Simulation summary

| Crystal | Space group | Case | Functional | Remark | Volume [Å³/atom] |
|---|---|---|---|---|---|
| Hf2N2Se | Immm | - | DFT-PBEsol | - | 17.2 |
| Nb2MoReSe8 | P3m1 | - | GFN1-xTB (tight binding) | doubtful: it relaxed to a cell whose proportions differ from the given one's by over 8% | 18.5 |
| SrPbMo2O8 | I-4 | [001] axis strained uniaxially by -0.8% | MACE-MPA-0 (machine-learned potential) | - | 15.5 |
| Cs3ScBr6 | Fm-3m | - | DFT (LDA) | - | 39.7 |